Calculated properties

DD-PBE0 on HSE06 geometries gives Mg on Hf's site next to W on Hf's site in monoclinic HfO2 [P21/c] (charge +1, spin 1/2, about C1 symmetry) (remark: this charge is never the stable one) an integrated spin density summed over all Hf sites of -0.02 electrons, an integrated spin density summed over all Mg sites of 0.00 electrons, an integrated spin density summed over all O sites of 1.03 electrons and an integrated spin density summed over all W sites of 0.00 electrons.